First-principles data

compound & space group & method & result \\
\hline
Ag3 Al1 Mg4 & No. 123 & DFT (r2SCAN) & partial DOS of Ag 4d states at E_F per eV and Ag atom 0.027; partial DOS of Al 3p states at E_F per eV and Al atom 0.42 \\
CrTiTaO6 & P42nm & r2SCAN+U & ⟨μ_spin(Cr)⟩ including induced moments 3 μ_B \\